1. MgInSc$_2$Ni (Cmcm, orthorhombic): DFT (r2SCAN) (remark: doubtful: the cell and its end members may not have kept one structure) excess enthalpy over a mechanical mixture of I4/mmm Mg$_2$Sc$_2$Ni and I4/mmm In$_2$Sc$_2$Ni -85.64 meV atom⁻¹